rev-vdW-DF2 on r2SCAN+rVV10 geometries gives the reaction Al-N + H2 → Al-H + H-N of one molecule with one Al-N bond in amorphous Al3O3N (at one 1.97 Å bond picked as typical, with the attacked Al bonded to 3 O and 2 N, and the leaving N to 4 Al at angles of 88°, 98° and 124° to the bond) (remark: not checked against measurements; a learned potential made the glass; other bonds change too; the search is unsure in glasses with a metal) an energy of the molecule beside the bond before it reacts (relative to the free gas and the empty glass) of 0.94 eV.
transition-state theory on rev-vdW-DF2//r2SCAN+rVV10 predicts that the etch step (*Si)2(*SiH)Si(NH2) + HBr(g) → (*Si)2(*SiH)SiBr + NH3(g) (HBr replacing NH2) on (100)-oriented silicon (2×1 surface, 1 NH<sub>2</sub> + 1 H on each dimer, all NH<sub>2</sub> on one side of the dimer row) (1.18 nm² cell) (remark: r2SCAN+rVV10 missed its lab check on barriers; a higher saddle may lie on the way; a lower path may exist; the saddle covers only a later part of the step) has a log10 of the rate constant of crossing the barrier in s⁻¹ (from the adsorbed state, 25 °C) of 5.3, a log10 of the rate constant of crossing the barrier in s⁻¹ (from the adsorbed state, 250 °C) of 8.9 and a log10 of the rate constant of crossing the barrier in s⁻¹ (from the adsorbed state, 600 °C) of 10.9.
transition-state theory on RPBE//r2SCAN+rVV10 gives the reaction C (second layer) + Si (top layer) → C (top layer) + Si (second layer) (direct exchange between the top two layers; the two bonded atoms swap places directly, with no adatom or vacancy to help) on clean Si(001)-2×1, strained by +1.5% in its plane (2.44 nm² cell) (remark: not checked against measurements; the reference surface relaxed to a lower form) a log10 of the rate constant of crossing the barrier in s⁻¹ (400 °C) of 1.2, a log10 of the rate constant of crossing the barrier in s⁻¹ (600 °C) of 3.9, a log10 of the rate constant of crossing the barrier in s⁻¹ (800 °C) of 5.7 and a log10 of the rate constant of crossing the barrier in s⁻¹ (1000 °C) of 6.9.
ωB97X-D3(BJ) gives the gas-phase protolysis SiCl4 + CH3SH → SiCl3SCH3 + HCl an activation entropy at 298 K and 1 bar (from separated reactants, singlet path) of -153.3 J/(mol K) and a zero-point contribution to the activation enthalpy (from separated reactants, singlet path) of -2.4 kJ/mol.
PBEsol on HSE06 geometries predicts that the Os<sub>Ga</sub> defect in wurtzite GaN (charge 0, spin 1/2, about Cs symmetry, nucleus: Os with 4 N at 1.98 to 2.07 Å, part of the defect and with the most spin) (remark: transition-metal guests' couplings missed their lab check; the orbital term is left out, and may be large; the isotropic part lacks core polarization) has an axial ¹⁸⁹Os hyperfine coupling b (A∥ = a + 2b) of 84.6 MHz.
r2SCAN+rVV10 predicts that a single Sb adatom on bare CoSi2(111), ending in a Si-Co-Si trilayer (remark: not checked against measurements) has an adsorption energy from the free atom (negative if bound) of -4.011 eV.
RPBE gives a single Al adatom on Ni(111) under 1.5% of biaxial tension (remark: not checked against measurements) a hopping diffusion barrier in the easiest direction of 0.079 eV.
HSE06 on r2SCAN geometries gives a Ga atom (bonded to 5 O at 1.83 to 2.04 Å) in amorphous phase of In-Ga-Zn-O with 1:2:1 cation stoichiometry (defect-free, quenched sample 5) (remark: such values missed their lab check; a learned potential made the glass; the sign means little, as η is near 1) a quadrupole coupling C_Q of ⁷¹Ga of -10.0 MHz.
rev-vdW-DF2//r2SCAN+rVV10 predicts that the reaction C2H5* + H* → C2H6(g) (recombinative desorption) at two neighbouring top atoms (In-C2H5 and In-H) on H-terminated InN(0001) apart from the reaction site (H on three top atoms in four, 1.30 nm² cell) (remark: not checked against measurements; its electronic state is in doubt) has a reaction energy (to the separated products) of 0.25 eV, a reaction energy (to the adsorbed products, before desorption) of -0.04 eV and a desorption energy of the gaseous product of 0.29 eV.
DFT (r2SCAN) gives the Br<sub>F</sub> defect in rhombohedral YOF (remark: this charge state isn't settled) a distance from the Br atom to its nearest neighbour, Y (charge -2) of 2.64 Å and a displacement of the Br atom from the lattice site (charge -2) of 0.30 Å.
DFT (r2SCAN) predicts that Pd solute in tetragonal Ta (#136) (remark: this method missed its lab check) has an equilibrium activation energy of diffusion as an interstitial, from its most stable site of 4.57 eV.
hybrid DFT (HSE06) predicts that O-deficient site (V_O) with added N close to the a-SiO<sub>2</sub>/a-InGaZnO<sub>4</sub> interface (6.4 Å into the amorphous InGaZnO4 from interface 1) (remark: one site in one model; shallow levels aren't counted; the defect moves or rebonds away from this site; includes a wider rearrangement of the stack; a more oxidized form may be more stable) has a stable charge with the Fermi level at the VBM of amorphous InGaZnO4 of 5 e.